{"formula": "In3O6Sn", "sg": "Ia-3", "xc": "r2SCAN meta-GGA", "smallest principal value of the plasma frequency tensor [eV]": 3.10, "maximum plasma frequency over all directions [eV]": 3.10, "ωp,a [eV]": 3.10, "plasma frequency along the b axis [eV]": 3.10, "c-axis plasma energy ħω_p [eV]": 3.10, "root mean square Fermi velocity [10⁵ m/s]": 7.51}
{"formula": "O8Sn7Zn", "sg": "R3", "xc": "r2SCAN+rVV10", "mean atomic volume [A^3/atom]": 18.4}
{"formula": "GaSbTe", "sg": "Pnma", "case": "temperature: 600, bands: hse06, carriers: electrons, doping: 19", "xc": "perturbation theory (r2SCAN)", "electronic relative permittivity εel provided to AMSET": 11.7}
{"formula": "Pb4PoTe3", "sg": "Pm-3m", "xc": "r2SCAN+rVV10", "mean atomic volume [A^3/atom]": 34.7}
{"formula": "B8 aluminum phosphide", "xc": "isotropic Eliashberg theory in r2SCAN", "superconducting transition temperature from isotropic Eliashberg theory [K]": 0.0}
{"formula": "TaMoCN", "sg": "Pmm2", "xc": "r2SCAN meta-GGA", "calculated band gap [eV]": 0.00}
{"formula": "Au2CuTaTe4", "sg": "P-42m", "xc": "r2SCAN meta-GGA", "shear modulus [GPa]": 19, "Young's modulus (Y) [GPa]": 47}
{"formula": "NaLiTe", "sg": "P4/nmm", "case": "(201) surface", "xc": "r2SCAN+rVV10", "surface energy γ [J/m2]": 0.33}
{"formula": "Ga12PtTb4", "sg": "Im-3m", "xc": "r2SCAN, Reuss's bound at 300 K", "BR (300 K, r2SCAN) [GPa]": 84.5}
{"formula": "Ag2Li4Te3 (01-12)", "sg": "P-3m1", "xc": "r2SCAN+D4", "surface energy γ [J/m2]": 0.36}
{"formula": "Pd6YZr", "sg": "Fm-3m", "xc": "r2SCAN, harmonic", "lowest Γ-point optical phonon frequency (r2SCAN, negative if imaginary) [cm-1]": 92, "highest Γ-point phonon frequency without LO-TO splitting (r2SCAN) [cm-1]": 208, "softest cell-doubling zone-boundary phonon in r2SCAN (imaginary frequencies given as negative) [cm-1]": 75, "largest imaginary phonon frequency (r2SCAN, given as negative, 0 if none) [cm-1]": 0, "maximum phonon frequency (r2SCAN) [cm-1]": 208, "phonon DOS centroid (r2SCAN) [cm-1]": 139}
{"formula": "ordered Hf0.5Zr0.5Fe2", "sg": "F-43m", "xc": "r2SCAN, at 300 K with vibrations", "phonon-corrected volume V at 300 K from the r2SCAN meta-GGA [A^3/atom]": 14.82}